First-principles data

DD-RSH-CAM run on rutile SnO2, calcium substitutional on tin finished: shortest Ca–O bond length, q = +1 = 2.08 Å, displacement of Ca from the lattice site in charge state +1 = 0.37 Å, shortest Ca–O bond length, q = 0 = 2.20 Å, displacement of Ca from the lattice site in charge state 0 = 0.00 Å, shortest Ca–O bond length, q = -1 = 2.19 Å, displacement of Ca from the lattice site in charge state -1 = 0.11 Å
DFT-HSE06 run on antiferroelectric PbZrO3, calcium substitutional on lead, on the 4h site with 8 O neighbours at a mean 2.73 Å finished: shortest Ca–O bond length, q = +2 = 2.42 Å, displacement of Ca from the lattice site in charge state +2 = 0.19 Å, shortest Ca–O bond length, q = 0 = 2.42 Å, displacement of Ca from the lattice site in charge state 0 = 0.11 Å, shortest Ca–O bond length, q = -2 = 2.30 Å, displacement of Ca from the lattice site in charge state -2 = 0.10 Å
DFT-HSE06 run on polar orthorhombic HfO2 in Pca21, #29, calcium substitutional on hafnium finished: shortest Ca–O bond length, q = 0 = 2.12 Å, displacement of Ca from the lattice site in charge state 0 = 0.24 Å, shortest Ca–O bond length, q = -2 = 2.18 Å, displacement of Ca from the lattice site in charge state -2 = 0.06 Å
DD-RSH-CAM run on ZnInGaO4 in R3m, #160, calcium substitutional on indium finished: shortest Ca–O bond length, q = +1 = 2.20 Å, displacement of Ca from the lattice site in charge state +1 = 0.33 Å, shortest Ca–O bond length, q = 0 = 2.21 Å, displacement of Ca from the lattice site in charge state 0 = 0.16 Å, shortest Ca–O bond length, q = -1 = 2.31 Å, displacement of Ca from the lattice site in charge state -1 = 0.01 Å
DFT-r2SCAN run on sinoite (Si2ON2), calcium substitutional on silicon (remark: this charge state isn't settled) finished: shortest Ca–O bond length, q = -2 = 2.08 Å, displacement of Ca from the lattice site in charge state -2 = 0.44 Å
DFT-HSE06 run on alpha-quartz SiO2, calcium substitutional on silicon (remark: this charge state isn't settled) finished: shortest Ca–O bond length, q = +4 = 2.27 Å, displacement of Ca from the lattice site in charge state +4 = 2.39 Å, shortest Ca–O bond length, q = +3 = 2.09 Å, displacement of Ca from the lattice site in charge state +3 = 2.14 Å, shortest Ca–O bond length, q = 0 = 2.12 Å, displacement of Ca from the lattice site in charge state 0 = 1.51 Å
DFT-r2SCAN run on B-Nb2O5, calcium substitutional on niobium finished: shortest Ca–O bond length, q = -1 = 2.14 Å, displacement of Ca from the lattice site in charge state -1 = 0.30 Å, shortest Ca–O bond length, q = -3 = 2.16 Å, displacement of Ca from the lattice site in charge state -3 = 0.09 Å
DD-RSH-CAM run on anatase (TiO2), calcium substitutional on titanium finished: shortest Ca–O bond length, q = +2 = 2.12 Å, displacement of Ca from the lattice site in charge state +2 = 0.04 Å, shortest Ca–O bond length, q = +1 = 2.07 Å, displacement of Ca from the lattice site in charge state +1 = 0.23 Å, shortest Ca–O bond length, q = -1 = 2.16 Å, displacement of Ca from the lattice site in charge state -1 = 0.07 Å
DFT-HSE06 run on ZnO, calcium substitutional on zinc finished: shortest Ca–O bond length, q = 0 = 2.16 Å, displacement of Ca from the lattice site in charge state 0 = 0.02 Å